Simulation summary

HSE06 on r²SCAN geometries predicts that an O atom (bonded to 1 In and 2 Ga; 2.98 Å from the defect) at an O vacancy (charge 0; the missing O was bonded to 3 In and 1 Ga; nearest metals Ga at 1.8 Å, In at 1.8 Å, In at 2.2 Å, In at 2.5 Å and Ga at 3.3 Å) in amorphous indium-gallium oxide (1:1 In:Ga) (remark: such values missed their lab check; a learned potential made the glass) has a ¹⁷O quadrupole coupling C_Q (eQV_zz/h) of 5.99 MHz.
r2SCAN gives an O atom (bonded to 3 In; 3.22 Å from the defect) at an O vacancy holding one H (charge -1; as H on metal; the missing O was bonded to 2 In and 1 Ga; nearest metals Ga at 1.9 Å, In at 2.2 Å, In at 2.5 Å, In at 3.5 Å and In at 3.7 Å) in amorphous In-Ga-Zn oxide (In:Ga:Zn = 3:1:1) (remark: such values missed their lab check; a learned potential made the glass; it may ionize in a larger cell; metals trap two of the electrons, and in HSE06 such forms are almost never as stable as charge +1) a ¹⁷O quadrupole coupling C_Q (eQV_zz/h) of 4.19 MHz and an electric field gradient asymmetry parameter of 0.37.
HSE06 on r²SCAN geometries predicts that an O atom (bonded to 2 In and 2 Zn at 1.94 to 2.16 Å) in non-crystalline In–Ga–Zn oxide with [In]:[Ga]:[Zn] = 3:1:2 (melt-quench model no. 5, without defects) (remark: such values missed their lab check; a learned potential made the glass) has a ¹⁷O quadrupole coupling C_Q (eQV_zz/h) of -1.90 MHz.
HSE06 on r²SCAN geometries predicts that an O atom (bonded to 2 In and 2 Ga at 1.85 to 2.48 Å) in a-InGaZnO<sub>4</sub> model prepared by cooling at 270 K/ps (melt-quench model no. 6, without defects) (remark: such values missed their lab check; a learned potential made the glass) has a ¹⁷O quadrupole coupling C_Q (eQV_zz/h) of -2.18 MHz.
LAK on r²SCAN geometries predicts that an O atom (bonded to 3 In; 2.26 Å from the defect) at interstitial H (charge -1; as a hydroxyl; nearest metals In at 2.4 Å, In at 2.7 Å, In at 2.7 Å, In at 2.7 Å and In at 2.8 Å) in amorphous indium-zinc oxide (5:1 In:Zn) (remark: such values missed their lab check; a learned potential made the glass; it may ionize in a larger cell; metals trap two of the electrons, and in HSE06 such forms are almost never as stable as charge +1; the sign means little, as η is near 1) has a ¹⁷O quadrupole coupling C_Q (eQV_zz/h) of -2.52 MHz.
HSE06 on r²SCAN geometries predicts that an O atom (bonded to 2 Ga and 1 Zn at 1.85 to 1.95 Å) in amorphous In-Ga-Zn oxide (In:Ga:Zn = 1:2:1) (defect-free, quenched sample 3) (remark: such values missed their lab check; a learned potential made the glass) has a ¹⁷O quadrupole coupling C_Q (eQV_zz/h) of 5.24 MHz.
HSE06 on r²SCAN geometries gives an O atom (bonded to 2 In and 2 Ga; 3.91 Å from the defect) at an O vacancy holding one H (charge -1; as H on metal; the missing O was bonded to 1 In, 1 Ga and 1 Zn; nearest metals Zn at 1.5 Å, Ga at 1.6 Å, In at 2.4 Å, Ga at 3.1 Å and Zn at 3.3 Å) in non-crystalline In–Ga–Zn oxide with [In]:[Ga]:[Zn] = 1:3:2 (remark: such values missed their lab check; a learned potential made the glass; the structure isn't a minimum in HSE06; metals trap two of the electrons, and in HSE06 such forms are almost never as stable as charge +1) a ¹⁷O quadrupole coupling C_Q (eQV_zz/h) of 3.79 MHz.
r2SCAN predicts that an O atom (bonded to 4 In; 2.78 Å from the defect) at interstitial H (charge -1; as H on metal; nearest metals In at 1.8 Å, In at 2.2 Å, In at 2.8 Å, In at 3.4 Å and In at 3.5 Å) in amorphous-phase In<sub>2</sub>O<sub>3</sub> (remark: such values missed their lab check; a learned potential made the glass; usually not the lowest form at this charge) has a ¹⁷O quadrupole coupling C_Q (eQV_zz/h) of -1.99 MHz and an electric field gradient asymmetry parameter of 0.76.
LAK on r²SCAN geometries predicts that an O atom (bonded to 2 In and 1 Ga; 3.75 Å from the defect) at interstitial H (charge -1; as a hydroxyl; nearest metals Zn at 2.3 Å, Ga at 2.5 Å, Zn at 2.6 Å, In at 2.8 Å and Zn at 2.9 Å) in amorphous In-Ga-Zn oxide (In:Ga:Zn = 4:2:3) (remark: such values missed their lab check; a learned potential made the glass; it may ionize in a larger cell; metals trap two of the electrons, and in HSE06 such forms are almost never as stable as charge +1; includes a lasting rearrangement of the glass; the sign means little, as η is near 1) has a ¹⁷O quadrupole coupling C_Q (eQV_zz/h) of -4.16 MHz.
HSE06 on r²SCAN geometries gives an O atom (bonded to 4 Zn; 3.29 Å from the defect) at an O vacancy (charge 0; the missing O was bonded to 1 In, 1 Ga and 2 Zn; nearest metals Ga at 1.7 Å, Zn at 1.7 Å, Zn at 1.9 Å, In at 2.8 Å and Ga at 3.5 Å) in non-crystalline In–Ga–Zn oxide with [In]:[Ga]:[Zn] = 1:3:6 (remark: such values missed their lab check; a learned potential made the glass) a ¹⁷O quadrupole coupling C_Q (eQV_zz/h) of 1.62 MHz.
r2SCAN predicts that an O atom (bonded to 3 In and 1 Ga; 2.54 Å from the defect) at an O vacancy holding one H (charge +1; as H on metal; the missing O was bonded to 2 In and 1 Ga; nearest metals In at 2.0 Å, In at 2.2 Å, Ga at 2.9 Å, In at 3.3 Å and In at 3.9 Å) in amorphous In-Ga-Zn oxide (In:Ga:Zn = 4:1:1) (remark: such values missed their lab check; a learned potential made the glass; includes a lasting rearrangement of the glass) has a ¹⁷O quadrupole coupling C_Q (eQV_zz/h) of 2.21 MHz and an electric field gradient asymmetry parameter of 0.49.
LAK on r²SCAN geometries predicts that an O atom (bonded to 3 Ga; 3.75 Å from the defect) at an O vacancy holding two H (charge 0; as two H on metals; the missing O was bonded to 3 Ga; nearest metals Ga at 1.7 Å, Ga at 1.9 Å, Ga at 2.1 Å, Ga at 2.9 Å and Ga at 3.2 Å) in amorphous-phase Ga<sub>2</sub>O<sub>3</sub> (remark: such values missed their lab check; a learned potential made the glass) has a ¹⁷O quadrupole coupling C_Q (eQV_zz/h) of 7.15 MHz.
r2SCAN predicts that an O atom (bonded to 1 In and 2 Ga; 3.46 Å from the defect) at interstitial H (charge +1; as a hydroxyl; nearest metals Ga at 2.4 Å, Ga at 2.5 Å, In at 2.6 Å, In at 2.9 Å and In at 3.1 Å) in amorphous indium-gallium oxide (1:2 In:Ga) (remark: such values missed their lab check; a learned potential made the glass) has a ¹⁷O quadrupole coupling C_Q (eQV_zz/h) of 5.38 MHz and an electric field gradient asymmetry parameter of 0.20.
LAK on r²SCAN geometries gives an O atom (bonded to 2 In and 2 Zn; 3.78 Å from the defect) at an O vacancy holding two H (charge 0; as two H on metals; the missing O was bonded to 2 In and 2 Zn; nearest metals Zn at 2.0 Å, In at 2.1 Å, In at 2.2 Å, Zn at 2.5 Å and Zn at 3.4 Å) in non-crystalline In–Ga–Zn oxide with [In]:[Ga]:[Zn] = 2:1:1 (remark: such values missed their lab check; a learned potential made the glass) a ¹⁷O quadrupole coupling C_Q (eQV_zz/h) of -2.71 MHz.
r2SCAN predicts that an O atom (bonded to 1 In and 2 Zn; 3.54 Å from the defect) at an O vacancy holding two H (charge +2; as one H on metal and a hydroxyl; the missing O was bonded to 2 In and 2 Zn; nearest metals In at 2.2 Å, In at 2.6 Å, Zn at 2.7 Å, Zn at 3.0 Å and In at 3.8 Å) in non-crystalline In–Ga–Zn oxide with [In]:[Ga]:[Zn] = 2:1:2 (remark: such values missed their lab check; a learned potential made the glass; the structure isn't a minimum in HSE06) has a ¹⁷O quadrupole coupling C_Q (eQV_zz/h) of 4.49 MHz and an electric field gradient asymmetry parameter of 0.81.
HSE06 on r²SCAN geometries gives an O atom (bonded to 3 In and 1 Zn; 3.29 Å from the defect) at an O vacancy (charge 0; the missing O was bonded to 3 In; nearest metals In at 1.8 Å, In at 1.8 Å, In at 3.0 Å, In at 3.2 Å and In at 3.5 Å) in non-crystalline In–Ga–Zn oxide with [In]:[Ga]:[Zn] = 10:1:1 (remark: such values missed their lab check; a learned potential made the glass) a ¹⁷O quadrupole coupling C_Q (eQV_zz/h) of -2.66 MHz.